DFT results

Task: estimate the GGA-PBEsol result for InSnF5 [Immm].
Answer: minimum optical phonon frequency ω$_{min}$ at the Γ point (imaginary modes negative) 24.24 cm⁻¹, relative permittivity ε$_{r}$ (electronic contribution, averaged over directions) 2.841 and polarization-averaged long-wavelength refractive index 1.685

Q: What does r²SCAN give for In3Al2Sb2As3 [R3m]?
A: The minimum optical phonon frequency ω$_{min}$ at the Γ point (imaginary modes negative) is 30.66 cm⁻¹.

Task: estimate the PET-OMAD-S (machine-learned potential) result for CdCu$_{2}$SSeSiTe$_{2}$ [Cm, no. 8] (+2.4% shear strain between [100] and [010]).
Answer: minimum optical phonon frequency ω$_{min}$ at the Γ point (imaginary modes negative) 39.66 cm⁻¹

Q: What does MACE-MPA-0 (machine-learned potential) give for AlBrHgSe [Cm, no. 8] (remark: doubtful)?
A: The minimum optical phonon frequency ω$_{min}$ at the Γ point (imaginary modes negative) is 12.92 cm⁻¹.

Task: estimate the MACE-MPA-0+D3(BJ) (machine-learned potential) result for antimonselite (antimony(III) selenide).
Answer: minimum optical phonon frequency ω$_{min}$ at the Γ point (imaginary modes negative) 17.74 cm⁻¹

Q: What does r²SCAN give for AlLa$_{2}$Te [Cmcm, no. 63]?
A: The minimum optical phonon frequency ω$_{min}$ at the Γ point (imaginary modes negative) is 39.63 cm⁻¹.

Q: What does vdW-DF2 give for AgSr$_{4}$ [Pm$\bar{3}$m, no. 221]?
A: The minimum optical phonon frequency ω$_{min}$ at the Γ point (imaginary modes negative) is 37.24 cm⁻¹.

Q: What does r²SCAN give for GaHfIr$_{2}$ [I4/mmm, no. 139] (-2.4% biaxial strain in the (001) plane)?
A: The minimum optical phonon frequency ω$_{min}$ at the Γ point (imaginary modes negative) is 122.7 cm⁻¹.

Task: estimate the HSE result for BiCu$_{2}$LiS$_{4}$ [I$\bar{4}$2m, no. 121] (+1.5% biaxial strain in the (001) plane, other dimensions held).
Answer: minimum optical phonon frequency ω$_{min}$ at the Γ point (imaginary modes negative) 70.84 cm⁻¹

Q: What does HSE give for BaC$_{6}$Fe$_{2}$Sr [Fm$\bar{3}$m, no. 225] (remark: doubtful)?
A: The minimum optical phonon frequency ω$_{min}$ at the Γ point (imaginary modes negative) is 90.23 cm⁻¹.

Task: estimate the GGA-PBEsol result for AgMg$_{6}$Rh [I4/mmm, no. 139].
Answer: minimum optical phonon frequency ω$_{min}$ at the Γ point (imaginary modes negative) 78.49 cm⁻¹

Task: estimate the GGA-PBEsol result for ScYN2 [Pmmn].
Answer: minimum optical phonon frequency ω$_{min}$ at the Γ point (imaginary modes negative) 130.8 cm⁻¹

Q: What does GGA-PBEsol give for columbium [Fddd, no. 70] (+1.5% biaxial strain in the (010) plane)?
A: The minimum optical phonon frequency ω$_{min}$ at the Γ point (imaginary modes negative) is 55.05 cm⁻¹.

Task: estimate the GGA-PBEsol result for SnGeSi6 [Pm] (+2.25% shear strain between [100] and [001]).
Answer: minimum optical phonon frequency ω$_{min}$ at the Γ point (imaginary modes negative) 43.09 cm⁻¹

Task: estimate the r²SCAN result for F$_{6}$LiRhSr [P312, no. 149].
Answer: minimum optical phonon frequency ω$_{min}$ at the Γ point (imaginary modes negative) 93.98 cm⁻¹, relative permittivity ε$_{r}$ (electronic contribution, averaged over directions) 2.363, polarization-averaged long-wavelength refractive index 1.537 and optical anisotropy Δn (n$_{e}$ − n$_{o}$) -0.011

Q: What does GGA-PBEsol give for CdCu$_{2}$S$_{2}$Se$_{2}$Sn [C2, no. 5] (+1.5% biaxial strain in the (001) plane, other dimensions held)?
A: The minimum optical phonon frequency ω$_{min}$ at the Γ point (imaginary modes negative) is 55.21 cm⁻¹.